Calculated properties

| Crystal | Space group | Case | observed | Theory | Remark | Result |
|---|---|---|---|---|---|---|
| fcc Cu (100) covered by hcp Tl (0001) | - | - | - | r2SCAN+rVV10 | - | work of separation 1.87 J/m²; shortest distance across 2.63 Å; contact potential -0.839 eV |
| cubic InP (110) covered by tetragonal SrHCl (001), lattice match 2 | - | - | - | r2SCAN+rVV10 | - | work of separation 0.401 J/m²; shortest distance across 2.86 Å; interface dipole -0.544 eV |
| fluorite-type NiSi2 (111) covered by hexagonal WC (11-20) | - | - | - | r2SCAN+rVV10 | - | work of separation 3.28 J/m²; shortest distance across 1.83 Å; contact potential 0.0800 eV |
| hafnium nickel carbide (Hf3NiC) | Cmcm, #63 | (011) surface plane, non-spin-polarized | - | DFT-r2SCAN | - | work function 3.85 eV |
| trigonal MgI2 (0001) covered by rhombohedral RbYS2 (0001) | - | - | - | r2SCAN+rVV10 | - | work of separation 0.149 J/m²; shortest distance across 3.87 Å; interface dipole -0.443 eV |
| tetragonal CuGaS2 (110) covered by orthorhombic Gd3NbO7 (100), lattice match 2 | - | - | - | r2SCAN+rVV10 | - | work of separation 1.35 J/m²; shortest distance across 1.81 Å; interface dipole -2.88 eV |
| tetragonal CuInS2 (110) covered by cubic GaP (110) | - | - | - | r2SCAN+rVV10 | - | work of separation 1.64 J/m²; shortest distance across 2.24 Å; interface dipole 0.00804 eV |
| cubic SnF3 (100)/tetragonal BaO2 (001) heterojunction | - | - | - | r2SCAN+rVV10 with HSE06 band edges | - | valence offset (film less substrate) -2.01 eV; conduction offset (film less substrate) -1.89 eV |
| FeSn2 | I4/mcm | - | ordered moment = 1.64 μB (C16 (CuAl2 type), for Fe, 5 K) | DFT-r2SCAN | - | largest atomic moment 2.50 μB; magnetisation 0.00 T; size of the spin polarisation at Fermi level 0.00 %; lead of parallel spins over the best other order -63 meV per magnetic atom |
| R-3c Ba3W2O9(01-12) on Cmcm Ta3N5(001) | - | - | - | r2SCAN+rVV10 | - | work of separation 0.956 J/m²; shortest distance across 2.05 Å; interface dipole -0.859 eV |
| cubic KMgF3 (100)/tetragonal BaHfN2 (001) heterojunction | - | - | - | r2SCAN+rVV10 with HSE06 band edges | - | valence offset (film less substrate) -5.46 eV; conduction offset (film less substrate) 2.20 eV |
| Al3Si/a-Al2O3 stack | - | - | - | DFT-r2SCAN | a learned potential made the glass; this method failed a lab check: effective work function on HfO₂ | effective work function 3.62 eV |
| monoclinic ZnSiO3 (010) with a cubic RuAl (100) overlayer | - | - | - | r2SCAN+rVV10 with HSE06 band edges | this method failed a lab check: a barrier's change between two metals on one substrate | electron barrier 2.15 eV; hole barrier 3.40 eV |
| Ta(110) on AlF3(11−20) (rhombohedral trifluoride structure) | - | - | - | r2SCAN+rVV10 | - | spacing 2.17 Å |
| trigonal MgCl2 (0001)/palmierite-type Sr3V2O8 (0001) heterojunction | - | - | - | r2SCAN+rVV10 with HSE06 band edges | - | valence offset (film less substrate) -3.53 eV; conduction offset (film less substrate) -1.76 eV |
| Im-3m Li(111) on I4/mcm Ta2Ni(110) | - | - | - | r2SCAN+rVV10 | - | work of separation 2.54 J/m²; shortest distance across 2.75 Å; contact potential -1.05 eV |
| orthorhombic PdF4 (100) covered by hexagonal MoN (11-20) | - | - | - | r2SCAN+rVV10 | this method failed a lab check: work of separation | work of separation 4.66 J/m² |
| orthorhombic Pb2OClF (010) covered by cubic Ge (100) | - | - | - | r2SCAN+rVV10 | - | work of separation 0.758 J/m²; shortest distance across 2.40 Å; interface dipole 0.0194 eV |
| half-Heusler NbFeSb (110) covered by cubic FeRh (110) | - | - | - | r2SCAN+rVV10 | - | shortest distance across 2.59 Å; interface dipole 1.09 eV |
| SiH/MoTeS van der Waals heterostructure | - | - | - | HSE06 with r2SCAN's spin-orbit shift | - | computed lower sheet's gap 1.49 eV; computed upper sheet's gap 2.91 eV |
| tetragonal CuInSe2 (110) with a fcc Ag (110) overlayer | - | - | - | r2SCAN+rVV10 with HSE06 band edges | this method failed a lab check: a barrier's change between two metals on one substrate | electron barrier 0.0260 eV; hole barrier 0.716 eV |
| P-6m2 WC(11-20) on P2/c ScTaO4(010) | - | - | - | r2SCAN+rVV10 | this method failed a lab check: work of separation | work of separation 2.07 J/m² |
| hafnium antimonide (Hf5Sb4) | I4/m, #87 | - | - | DFT-r2SCAN | - | bulk modulus 56 GPa |
| Ba6SbP3 | P21/m | - | - | DFT-r2SCAN | - | energy of formation -1.25 eV per atom |